DFT results

clean GaAs(001)-c(4×4)β surface, reaction PH2C(CH3)3(g) → PHC(CH3)3* + H* (dissociative adsorption) at the two atoms of one dimer (bare As and bare As), the dimer is the middle one of its block, 1.28 nm² cell; r2SCAN+rVV10 (remark: other bonds change too); zero-point correction to the reaction energy (from the separated reactants to the product): -0.03 eV